First-principles data

crystal & space group & theory & result \\
\hline
Pd2Pt3Zn & Fddd & r²SCAN & Im ε$_{inter}$ at ħω = 3 eV 11; Im ε$_{inter}$ at ħω = 5 eV 5.1 \\
BaPd2Sb2 & P4/nmm & r²SCAN & Im ε$_{inter}$ at ħω = 0.5 eV 67; Im ε$_{inter}$ at ħω = 0.75 eV 35; Im ε$_{inter}$ at ħω = 1 eV 30; Im ε$_{inter}$ at ħω = 1.25 eV 18; Im ε$_{inter}$ at ħω = 1.5 eV 11; Im ε$_{inter}$ at ħω = 2 eV 7.4 \\
Mn$_{5}$B$_{6}$ & Cmmm & r²SCAN & Im ε$_{inter}$ at ħω = 3 eV 14; Im ε$_{inter}$ at ħω = 5 eV 8.5 \\
AlAu$_{11}$La & C2/m & r²SCAN & Im ε$_{inter}$ at ħω = 3 eV 9.4; Im ε$_{inter}$ at ħω = 5 eV 5.5 \\
W5Mn & Cmmm & r²SCAN & Im ε$_{inter}$ at ħω = 3 eV 18; Im ε$_{inter}$ at ħω = 5 eV 20 \\
CoNi2IrAl4 & R-3m & r²SCAN & Im ε$_{inter}$ at ħω = 3 eV 11; Im ε$_{inter}$ at ħω = 5 eV 7.7 \\
rock-salt YP & Fm-3m & r²SCAN & Im ε$_{inter}$ at ħω = 3 eV 8.9; Im ε$_{inter}$ at ħω = 5 eV 8.6 \\
Cu$_{3}$MgBa$_{2}$As$_{4}$ & P$\bar{4}$m2 & r²SCAN & Im ε$_{inter}$ at ħω = 0.5 eV 8.8; Im ε$_{inter}$ at ħω = 0.75 eV 7.2; Im ε$_{inter}$ at ħω = 1 eV 5.9; Im ε$_{inter}$ at ħω = 1.25 eV 5.1; Im ε$_{inter}$ at ħω = 1.5 eV 5.3; Im ε$_{inter}$ at ħω = 2 eV 6.4 \\